Computed values

| Crystal | Symmetry | Method | Magnetic moment per atom [Bohr magnetons per atom] |
|---|---|---|---|
| RhSrTeO₆ | P3̄1c | DFT-r2SCAN | 0.1 |